{"formula": "Rh5CuAl4", "sg": "P4/mmm", "case": "(110) facet, thickness t = 6.3 Å", "xc": "HSE", "remark": "doubtful: it includes the strain energy of another functional's geometry", "specific surface energy [J/m²]": 2.2}
{"formula": "LaZnGa3", "sg": "I4mm", "case": "Al on the Ga site (5-fold site), substituted fraction x = 1/15", "xc": "GGA-PBEsol", "mean density of states in a window of roughly ±0.4 eV centred on E_F [states/eV per atom]": 0.272}
{"formula": "Sn2Ge5Si9", "sg": "P1", "case": "neutral Sn monovacancy (next to 1 Ge and 3 Si), 32 atoms/cell", "xc": "SCAN+rVV10", "calculated HOMO-LUMO gap [eV]": 0.000}
{"formula": "Sr4Te3", "sg": "R-3m", "case": "(11-20) surface, 11.5 Å film", "xc": "vdW-DF-cx", "remark": "doubtful: it includes the strain energy of another functional's geometry", "specific surface energy [J/m²]": 0.7}
{"formula": "Re4Al11", "sg": "P-1", "case": "neutral interstitial C, 30 atoms/cell", "xc": "TM", "mean density of states in a window of roughly ±0.4 eV centred on E_F [states/eV per atom]": 0.286}
{"formula": "Au6Ag2Zn3", "sg": "C2/m", "case": "(100) facet, thickness t = 13.9 Å", "xc": "GGA-PBEsol", "specific surface energy [J/m²]": 1.2}
{"formula": "Sc3Zr", "sg": "P-6m2", "xc": "PET-OMAD-S (machine-learned potential)", "E_f [eV per atom]": 0.0}
{"formula": "In4GaAl3N8", "sg": "Cm", "case": "neutral N monovacancy (site 6 of 8), 32 atoms/cell", "xc": "GGA-PBEsol", "remark": "doubtful", "cell spin magnetic moment [μ_B]": 0.230, "maximum local spin moment [μ_B]": 0.023}